DFT results

hybrid DFT (HSE06) run on Y,Gd-codoped polar orthorhombic (Pca2_1) HfO2 with Y on 3.12% and Gd on 3.12% of the cation sites and compensating vacancies on 1.56% of the O sites, stress-free, one quasi-random Hf30YGdO63 cell (remark: not checked against measurements) finished: mean optical permittivity = 4.37